Calculated properties

diffusion of the pair of substitutional Ru and a vacancy on Al sites along the (112)[1-10] symmetric tilt grain boundary in θ-CuAl2; DFT (r2SCAN) (remark: not checked against measurements; the defect's lowest form includes an antisite, and might come apart); ΔE_seg (reference: same defect in bulk CuAl2, negative = segregation favored): -2.56 eV